alpha-quartz GeO$_2$ (P3$_1$21), nitrogen-for-oxygen substitution, spin state with total moment 1 μB for defect charge +2 and 2 μB for defect charge +1, metastable form of the defect at charge +1 | r2SCAN meta-GGA (remark: it has rearranged away from the named sites; the same atoms are lower as another defect) | mass-weighted displacement ΔQ between charge states +2 and +1 7.56 amu^½ Å | largest atomic displacement between the +2 and +1 charge states 0.41 Å